Simulation summary

rev-vdW-DF2 predicts that the reaction Mo(C6H6)2* → Mo(cyclo[CCHCHCHCHCH])(C6H6)* + H* on Si-terminated hexagonal MoSi2(10-11) (remark: this method missed its lab check) has a transition-state level on the energy profile, with the gas-phase reactant as zero of -0.12 eV.
r²SCAN+rVV10//rev-vdW-DF2 gives the reaction AlH(CH3)2* → Al(CH3)2* + H* on Al-terminated θ-CuAl2(001) precovered with 9.6 Cl per nm² (1.46 nm² cell) (remark: the same calculation in rev-vdW-DF2 missed its lab check on clean surfaces' barriers; the layer has a lower arrangement that the search missed; the surface itself rearranges; the layer rearranges into a higher form than its reference, and a lower one may exist; may include a further rebuilding of the surface; any barrier to entering the layer is left out) a transition-state level on the energy profile, with the gas-phase reactant as zero of -1.11 eV.
RPBE//rev-vdW-DF2 gives (CH3)3CNH2* → CH3C(CH2)(CH3)NH2* + H*, Rh(111), 2.5 Me-amd nm⁻² precoverage (1.57 nm² cell, Me-amd: N,N'-dimethylacetamidinate) (remark: any barrier to entering the layer is left out) a transition-state level on the energy profile, with the gas-phase reactant as zero of 2.02 eV.
RPBE//rev-vdW-DF2 predicts that the decomposition of surface-bound N2H4 to surface-bound NH2NH and H on Mo(110) with 3.6 coadsorbed PF3 per nm² (1.12 nm² cell) (remark: the barrier may be too high, as the path starts above the reactants' lowest state; any barrier to entering the layer is left out) has a transition-state level on the energy profile, with the gas-phase reactant as zero of -0.44 eV.
RPBE//rev-vdW-DF2 predicts that the reaction Ru(EtCp)2* → Ru(cyclo[C(CHCH3)CHCHCHCH])(EtCp)* + H* on Al-terminated RuAl(100) precovered with 6.2 CH3 per nm² (1.61 nm² cell) has a transition-state level on the energy profile, with the gas-phase reactant as zero of 2.96 eV.
RPBE//rev-vdW-DF2 gives the reaction SiHCl3* → SiCl3* + H* on Si-terminated NbSi2(10-12) precovered with 16.3 F per nm² (1.53 nm² cell) (remark: the layer has a lower arrangement that the search missed; the barrier may be too high, as the path starts above the reactants' lowest state; the surface itself rearranges; the layer rearranges into a higher form than its reference, and a lower one may exist; may include a further rebuilding of the surface) a transition-state level on the energy profile, with the gas-phase reactant as zero of 4.90 eV.
r²SCAN+rVV10//rev-vdW-DF2 gives the reaction Ir(C2H4)2(acac)* → Ir(CH3C(O)CC(CH3)O)(C2H4)2* + H* on Ir(211) precovered with 2.2 B per nm² (1.82 nm² cell, acac: acetylacetonate) (remark: the same calculation in rev-vdW-DF2 missed its lab check on clean surfaces' barriers) a transition-state level on the energy profile, with the gas-phase reactant as zero of -3.16 eV and a ΔETS relative to the clean surface (gas-phase reference for both) of -0.17 eV.
RPBE//rev-vdW-DF2 gives the reaction Ni(CO)4* → Ni(CO)3* + CO* on Al/Ni-terminated NiAl(110) precovered with 10.7 H per nm² (0.94 nm² cell) (remark: the saddle has no imaginary mode on a rigid slab; the layer rearranges into a higher form than its reference, and a lower one may exist; any barrier to entering the layer is left out) a transition-state level on the energy profile, with the gas-phase reactant as zero of 1.13 eV.
rev-vdW-DF2 gives Co(CO)3(NO)* → Co(CO)2(NO)* + CO* on CH3-precovered (5.1 nm⁻²) Co/Si-terminated CoSi(100) (1.17 nm² cell) (remark: this method missed its lab check on clean surfaces' barriers; the barrier may be too high, as the path starts above the reactants' lowest state; the layer rearranges into a higher form than its reference, and a lower one may exist; any barrier to entering the layer is left out) a transition-state level on the energy profile, with the gas-phase reactant as zero of -1.23 eV.
rev-vdW-DF2 predicts that dissociation of adsorbed SiH3Cl into adsorbed SiH2Cl and adsorbed H on Ni-terminated δ-Ni2Si(100), axes ordered b < a < c, at a PF3 precoverage of 2.9 nm⁻² (1.05 nm² cell) (remark: this method missed its lab check on clean surfaces' barriers) has a transition-state level on the energy profile, with the gas-phase reactant as zero of -1.61 eV and a ΔETS relative to the clean surface (gas-phase reference for both) of 0.19 eV.
optB88-vdW//rev-vdW-DF2 predicts that the decomposition of surface-bound Pt(CH2CHCH2)2 to surface-bound Pt(CH2CHCH2)(CH2CHCH) and H on Si-terminated PtSi(011) (b < a < c) bearing an Pt precoverage of 17.7 per nm² (1.58 nm² cell) (remark: the same calculation in rev-vdW-DF2 missed its lab check on clean surfaces' barriers; DFT didn't follow the whole path) has a transition-state level on the energy profile, with the gas-phase reactant as zero of -1.95 eV.
r²SCAN+rVV10//rev-vdW-DF2 predicts that the reaction Ru(acac)2(CO)2* → Ru(acac)(CO)2* + acac* on Ru(10-15) precovered with 8.9 H per nm² (1.69 nm² cell, acac: acetylacetonate) (remark: the same calculation in rev-vdW-DF2 missed its lab check on clean surfaces' barriers; the barrier may be too high, as the path starts above the reactants' lowest state; any barrier to entering the layer is left out; DFT didn't follow the whole path) has a transition-state level on the energy profile, with the gas-phase reactant as zero of -2.72 eV.
rev-vdW-DF2 predicts that the decomposition of Si3H8* to SiH3SiH2SiH2* + H* over silicon-terminated NiSi2(111) with preadsorbed nickel (15.6 atoms/nm²) (1.15 nm² cell) (remark: this method missed its lab check on clean surfaces' barriers) has a transition-state level on the energy profile, with the gas-phase reactant as zero of -3.06 eV.
r²SCAN+rVV10//rev-vdW-DF2 predicts that the reaction SiH3Cl* → SiH2Cl* + H* on Si-terminated C54-TiSi2(111) precovered with 10.3 CH3 per nm² (1.36 nm² cell) (remark: the same calculation in rev-vdW-DF2 missed its lab check on clean surfaces' barriers; the layer has a lower arrangement that the search missed; the surface itself rearranges; counts from the reactant's rearranged layer; the top may be too high, as its layer is in a higher form than the reactant's; may include a further rebuilding of the surface; the barrier may be too low, as DFT didn't follow the whole path) has a transition-state level on the energy profile, with the gas-phase reactant as zero of 1.67 eV.
RPBE//rev-vdW-DF2 predicts that the reaction Si3H8* → SiH3SiHSiH3* + H* on Si-terminated TaSi2(10-12) precovered with 15.7 F per nm² (1.53 nm² cell) (remark: the layer has a lower arrangement that the search missed; the surface itself rearranges; counts from the reactant's rearranged layer; the top may be too high, as its layer is in a higher form than the reactant's; the search may have missed a lower arrangement of the layer; may include a further rebuilding of the surface) has a transition-state level on the energy profile, with the gas-phase reactant as zero of 2.71 eV.
r²SCAN+rVV10//rev-vdW-DF2 predicts that the reaction WBr5* → WBr4* + Br* on Si-terminated tetragonal WSi2(112) precovered with 5.6 I per nm² (1.24 nm² cell) (remark: the same calculation in rev-vdW-DF2 missed its lab check on clean surfaces' barriers; the layer has a lower arrangement that the search missed; the surface itself rearranges; the layer rearranges into a higher form than its reference, and a lower one may exist; may include a further rebuilding of the surface; any barrier to entering the layer is left out) has a transition-state level on the energy profile, with the gas-phase reactant as zero of -0.41 eV.
rev-vdW-DF2 gives the reaction AlH(CH3)2* → AlH(CH3)* + CH3* on Al-terminated Al3Ta(110) precovered with 8.6 CH3 per nm² (1.4 nm² cell) (remark: this method missed its lab check on clean surfaces' barriers; the layer has a lower arrangement that the search missed; the surface itself rearranges; the layer rearranges into a higher form than its reference, and a lower one may exist; any barrier to entering the layer is left out; only an estimate, as no saddle converged; a reactant or product has no intact minimum) a transition-state level on the energy profile, with the gas-phase reactant as zero of 0.06 eV.
rev-vdW-DF2 gives the decomposition of surface-bound IrCl3 to surface-bound IrCl2 and Cl on Si-terminated IrSi(011) (b < a < c) bearing an Ir precoverage of 19.1 per nm² (1.57 nm² cell) (remark: this method missed its lab check on clean surfaces' barriers; the surface itself rearranges) a transition-state level on the energy profile, with the gas-phase reactant as zero of -6.08 eV.
RPBE//rev-vdW-DF2 gives the reaction Al(CH3CH(CH2)CH3)3* → Al(CH3CH(CH2)CH3)2* + CH3CH(CH2)CH3* on Al/Sc-terminated Al3Sc(111) precovered with 2.0 Me-amd per nm² (2.03 nm² cell, Me-amd: N,N'-dimethylacetamidinate) (remark: the layer rearranges into a higher form than its reference, and a lower one may exist) a transition-state level on the energy profile, with the gas-phase reactant as zero of 2.21 eV and a ΔETS relative to the clean surface (gas-phase reference for both) of 1.53 eV.
RPBE//rev-vdW-DF2 gives SiCl3CH3* dissociation to CH3* and SiCl3* on the mixed Ni/Si termination of NiSi(010) (b < a < c setting) (remark: a lower path, on which other bonds change too, may exist; only an estimate, as no saddle converged) a transition-state level on the energy profile, with the gas-phase reactant as zero of 2.42 eV.
rev-vdW-DF2 predicts that the Si3H8* → SiH3SiHSiH3* + H* step on Si-terminated Mo3Si(110) at a PF3 precoverage of 3.7 nm⁻² (1.35 nm² cell) (remark: this method missed its lab check on clean surfaces' barriers; the barrier may be too high, as the path starts above the reactants' lowest state; the layer rearranges into a higher form than its reference, and a lower one may exist) has a transition-state level on the energy profile, with the gas-phase reactant as zero of -0.57 eV and a ΔETS relative to the clean surface (gas-phase reference for both) of 1.16 eV.
r²SCAN+rVV10//rev-vdW-DF2 gives the reaction CH4* → CH3* + H* on Ru/Si-terminated CsCl-type RuSi(110) precovered with 8.2 CH3 per nm² (0.97 nm² cell) (remark: the same calculation in rev-vdW-DF2 missed its lab check on clean surfaces' barriers; the barrier may be too high, as the path starts above the reactants' lowest state; the surface itself rearranges; the layer rearranges into a higher form than its reference, and a lower one may exist) a transition-state level on the energy profile, with the gas-phase reactant as zero of 1.76 eV and a ΔETS relative to the clean surface (gas-phase reference for both) of 0.89 eV.